Computed values

Q: What does HSE06 on r2SCAN geometries give for a Zn atom (bonded to 4 O at 1.92 to 2.01 Å) in amorphous In-Ga-Zn oxide (In:Ga:Zn = 1:3:6) (defect-free, quenched sample 4) (remark: such values missed their lab check; a learned potential made the glass)?
A: The ⁶⁷Zn NQCC (C_Q) is -17.1 MHz.

Task: estimate the LAK on r2SCAN geometries result for a Zn atom (bonded to 4 O; to 5 O without the defect; 3.85 Å from the defect) at an O vacancy holding two H (charge +2; as one H on metal and a hydroxyl; the missing O was bonded to 1 In, 1 Ga and 1 Zn; nearest metals Zn at 1.7 Å, Ga at 2.0 Å, In at 2.8 Å, Zn at 3.3 Å and Zn at 3.3 Å) in amorphous mixed oxide of indium, gallium and zinc in the atomic proportions 5:1:6 (remark: such values missed their lab check; a learned potential made the glass; the sign means little, as η is near 1).
Answer: ⁶⁷Zn NQCC (C_Q) -14.7 MHz

Task: estimate the DFT (r2SCAN) result for a Zn atom (bonded to 4 O; 2.73 Å from the defect) at interstitial H (charge -1; as H on metal; nearest metals Zn at 1.7 Å, Ga at 1.7 Å, Zn at 2.7 Å, Ga at 3.2 Å and Ga at 3.2 Å) in amorphous InGaZnO4 (remark: such values missed their lab check; a learned potential made the glass; usually not the lowest form at this charge).
Answer: ⁶⁷Zn NQCC (C_Q) -21.0 MHz and quadrupolar asymmetry 0.16

Task: estimate the DFT (r2SCAN) result for a Zn atom (bonded to 4 O; 3.85 Å from the defect) at an O vacancy (charge +2; the missing O was bonded to 1 In and 3 Zn; nearest metals Zn at 2.0 Å, Zn at 2.3 Å, In at 2.6 Å, Zn at 2.7 Å and Zn at 3.3 Å) in indium zinc oxide (amorphous, 1 In per 3 Zn) (remark: such values missed their lab check; a learned potential made the glass; the sign means little, as η is near 1).
Answer: ⁶⁷Zn NQCC (C_Q) 15.4 MHz and quadrupolar asymmetry 0.95

Q: What does DFT (r2SCAN) give for a Zn atom (bonded to 5 O; to 4 O without the defect; 3.84 Å from the defect) at interstitial H (charge +1; as a hydroxyl; nearest metals In at 2.5 Å, Ga at 2.7 Å, In at 2.7 Å, In at 2.9 Å and Ga at 2.9 Å) in amorphous mixed oxide of indium, gallium and zinc in the atomic proportions 2:1:2 (remark: such values missed their lab check; a learned potential made the glass)?
A: The ⁶⁷Zn NQCC (C_Q) is 16.3 MHz and the quadrupolar asymmetry is 0.50.

Q: What does HSE06 on r2SCAN geometries give for a Zn atom (bonded to 4 O at 1.87 to 2.03 Å) in amorphous mixed oxide of indium, gallium and zinc in the atomic proportions 4:2:3 (defect-free, quenched sample 2) (remark: such values missed their lab check; a learned potential made the glass)?
A: The ⁶⁷Zn NQCC (C_Q) is 21.0 MHz.

Task: estimate the HSE06 on r2SCAN geometries result for a Zn atom (bonded to 4 O; 3.38 Å from the defect) at an O vacancy (charge 0; the missing O was bonded to 2 Ga and 1 Zn; nearest metals Ga at 1.4 Å, Ga at 1.6 Å, Zn at 1.7 Å, Zn at 3.3 Å and Zn at 3.4 Å) in gallium zinc oxide (amorphous, 1 Ga per 5 Zn) (remark: such values missed their lab check; a learned potential made the glass).
Answer: ⁶⁷Zn NQCC (C_Q) 15.6 MHz

Q: What does DFT (r2SCAN) give for a Zn atom (bonded to 5 O; 2.82 Å from the defect) at interstitial H (charge +1; as a hydroxyl; nearest metals Zn at 2.4 Å, Ga at 2.5 Å, In at 2.7 Å, Zn at 2.8 Å and Ga at 3.1 Å) in amorphous mixed oxide of indium, gallium and zinc in the atomic proportions 2:1:1 (remark: such values missed their lab check; a learned potential made the glass; the sign means little, as η is near 1)?
A: The ⁶⁷Zn NQCC (C_Q) is 17.3 MHz and the quadrupolar asymmetry is 0.92.

Task: estimate the DFT (r2SCAN) result for a Zn atom (bonded to 4 O at 1.92 to 2.11 Å) in amorphous mixed oxide of indium, gallium and zinc in the atomic proportions 3:1:1 (defect-free, quenched sample 3) (remark: such values missed their lab check; a learned potential made the glass).
Answer: ⁶⁷Zn NQCC (C_Q) -30.4 MHz and quadrupolar asymmetry 0.87

Q: What does LAK on r2SCAN geometries give for a Zn atom (bonded to 5 O at 2.00 to 2.12 Å) in amorphous mixed oxide of indium, gallium and zinc in the atomic proportions 1:1:4 (defect-free, quenched sample 1) (remark: such values missed their lab check; a learned potential made the glass)?
A: The ⁶⁷Zn NQCC (C_Q) is 14.8 MHz.

Q: What does HSE06 on r2SCAN geometries give for a Zn atom (bonded to 4 O; 3.13 Å from the defect) at interstitial H (charge -1; as H on metal; nearest metals Zn at 1.7 Å, Zn at 1.9 Å, Zn at 2.3 Å, Zn at 2.6 Å and Zn at 3.1 Å) in indium zinc oxide (amorphous, 1 In per 5 Zn) (remark: such values missed their lab check; a learned potential made the glass; usually not the lowest form at this charge)?
A: The ⁶⁷Zn NQCC (C_Q) is 27.8 MHz.

Task: estimate the LAK on r2SCAN geometries result for a Zn atom (bonded to 5 O at 1.98 to 2.32 Å) in amorphous In-Zn oxide (In:Zn = 1:1) (defect-free, quenched sample 1) (remark: such values missed their lab check; a learned potential made the glass).
Answer: ⁶⁷Zn NQCC (C_Q) 35.2 MHz

Task: estimate the DFT (r2SCAN) result for a Zn atom (bonded to 4 O; 2.94 Å from the defect) at an O vacancy holding one H (charge +1; as H on metal; the missing O was bonded to 2 Ga and 2 Zn; nearest metals Ga at 1.8 Å, Zn at 2.0 Å, Ga at 2.5 Å, Zn at 2.7 Å and Zn at 2.9 Å) in gallium zinc oxide (amorphous, 1 Ga per 1 Zn) (remark: such values missed their lab check; a learned potential made the glass; the sign means little, as η is near 1).
Answer: ⁶⁷Zn NQCC (C_Q) -30.6 MHz and quadrupolar asymmetry 0.90

Q: What does DFT (r2SCAN) give for a Zn atom (bonded to 3 O; 3.29 Å from the defect) at an O vacancy holding two H (charge +2; as one H on metal and a hydroxyl; the missing O was bonded to 2 In and 2 Zn; nearest metals Zn at 2.0 Å, In at 2.1 Å, In at 2.6 Å, Zn at 3.0 Å and Zn at 3.0 Å) in indium zinc oxide (amorphous, 1 In per 2 Zn) (remark: such values missed their lab check; a learned potential made the glass)?
A: The ⁶⁷Zn NQCC (C_Q) is 53.1 MHz and the quadrupolar asymmetry is 0.07.

Q: What does HSE06 on r2SCAN geometries give for a Zn atom (bonded to 4 O; 3.69 Å from the defect) at an O vacancy holding one H (charge -1; as H on metal; the missing O was bonded to 1 In, 1 Ga and 1 Zn; nearest metals In at 2.0 Å, Zn at 2.1 Å, Ga at 2.6 Å, Ga at 3.2 Å and Zn at 3.5 Å) in amorphous mixed oxide of indium, gallium and zinc in the atomic proportions 1:2:1 (remark: such values missed their lab check; a learned potential made the glass; metals trap two of the electrons, and in HSE06 such forms are almost never as stable as charge +1; includes a lasting rearrangement of the glass)?
A: The ⁶⁷Zn NQCC (C_Q) is -18.4 MHz.

Q: What does HSE06 on r2SCAN geometries give for a Zn atom (bonded to 4 O at 1.89 to 2.06 Å) in amorphous In-Ga-Zn oxide (In:Ga:Zn = 3:1:2) (defect-free, quenched sample 6) (remark: such values missed their lab check; a learned potential made the glass; the sign means little, as η is near 1)?
A: The ⁶⁷Zn NQCC (C_Q) is -20.0 MHz.